α-quartz SiO2(0001) slab with 9.7 F nm⁻² on the surface, etch step (*O)SiF3 + Cl2(g) → *OCl + SiClF3(g) (Cl2 breaking the last Si-O back bond; once the site has reacted with 1 HF), 1.44 nm² surface cell | ωB97M-V//r2SCAN+rVV10 with a CCSD(T) cluster correction (remark: r2SCAN+rVV10 missed its lab check on barriers; a lower path may exist) | forward activation barrier starting from the adsorbed reactant: 3.28 eV | transition-state energy relative to the separated reactants: 3.05 eV | ETS − E_products(ads): 1.69 eV | effective barrier including desorption, defined as the largest rise from any state to a later state: 3.28 eV